O vacancy with 2 added H near the a-SiO2/a-InGaZnO4 interface (model 2), 2.3 Å deep in a-InGaZnO4, measured from interface 1 by r2SCAN (remark: one site in one model; the defect moves or rebonds away from this site; an unsure charge correction; a lower structure may be missing; the passivant doesn't stay bonded at the defect; its depth differs with its charge; not checked against measurements) => reaction energy of passivation with H2 as the atomic reservoir, EF at midgap of amorphous InGaZnO4 (negative if exothermic) -3.04 eV